Computed values

bare C54-TiSi2(001), MoOF4 adsorbed, 1.57 nm² cell, gas at 10 Pa | transition-state theory on rev-vdW-DF2//r²SCAN+rVV10 (remark: not checked against measurements; a lower, reacted state exists; the slab has a lower form) | log10 of the equilibrium fractional coverage by the intact molecule at 250 °C, ignoring reactions: 0.0